crystal  symmetry  functional  Debye temperature ΘD from the average sound velocity [K]
Y2PN  P4/mmm, #123  PET-OMat-S (machine-learned potential)  476.4
MgScGaO4  R3m  DFT-PBEsol  595.5
KRbSn2O3  R-3m, #166  DFT-PBEsol  261.4
Cd2TeS  P-4m2, #115  r²SCAN+D3(BJ)  178.2